Computed values

monoclinic LiBe₄In₄Al₅Si₆N₂₀ [No. 7], gap: HSE06, wavelength: 589, thickness: 500
functional: r2SCAN meta-GGA
calculated Kane energy at the minimum direct band gap: 0.18 eV

monoclinic Ba₂GeTe₂Se₂ [No. 11], gap: G0W0, wavelength: 480, thickness: 500
functional: r2SCAN meta-GGA
calculated Kane energy at the minimum direct band gap: 0.39 eV

monoclinic indium(III) telluride [No. 9], gap: G0W0, wavelength: 589, thickness: 500
functional: r2SCAN+rVV10
calculated Kane energy at the minimum direct band gap: 2.45 eV

monoclinic NaScGeS₄ [No. 12], gap: G0W0, wavelength: 589, thickness: 500
functional: r2SCAN meta-GGA
calculated Kane energy at the minimum direct band gap: 0.02 eV